monoclinic zinc molybdate by MPB, on r2SCAN with the gap of HSE06 → smallest distance between the centers of two waveguides for 450 nm light 486 nm